crystal & system & method & remark & result \\
\hline
Mo(acac)3 adsorbed on Mo(110) precovered with 1.1 acac per nm² & 1.75 nm² cell, acac: acetylacetonate & rev-vdW-DF2 & this method missed its lab check on clean surfaces; the layer rearranges into a higher form than its reference, and a lower one may exist; the search may have missed a lower arrangement of the layer & ΔE_ads (negative for stable adsorption) -6.12 eV; coverage-induced change in adsorption energy from the clean surface (positive if weaker) 0.72 eV \\
β-Ga2O3 (C2/m) with Re on 8.33% of the Ga sites (3.2×10²¹ cm⁻³) & periodic array of neutral dopants, site beside 6 O, at the undoped r2SCAN lattice, no spin-orbit coupling & TASK on r2SCAN geometries & not checked against measurements & computed band center of the lowest spin-majority impurity band in the band gap, measured from the valence band maximum 2.94 eV; computed low-energy edge of the first majority-channel impurity band in the forbidden gap, referenced to the valence band edge 2.78 eV; computed lowest majority-spin in-gap IB top above the VBM 3.10 eV; fractional occupation of the lowest-energy majority-spin impurity band in the gap 100 %; rhenium share of the lowest majority-spin impurity-derived band in the band gap 77 %; fraction on the neighbours of Re of the lowest majority-spin impurity band in the gap 16 % \\
adsorbate-free Pt(111) & reaction Pt(MeCp)Me3 → C9H15Pt* + H* (dissociative adsorption), lateral cell area of 1.07 nm² & r2SCAN+rVV10 & a more strongly bound state lies off this path; its electronic state is in doubt & ZPE correction to the activation barrier, relative to the adsorbed state -0.15 eV; ZPE correction to the adsorption energy of the unreacted adsorbed state -0.01 eV \\
vacant O site near the boundary between non-crystalline La2O3 and non-crystalline SiO2 & interface 2, depth 1.5 Å into a-SiO2, CN(La) = 1, CN(Si) = 2 & TASK & one site in one model; includes a wider rearrangement of the stack; not converged with the cell's size; the same calculation in HSE06 missed its lab check & ε(+2/+1) − E_VBM, a-La2O3 1.98 eV; ε(+1/0) − E_VBM, a-La2O3 2.32 eV \\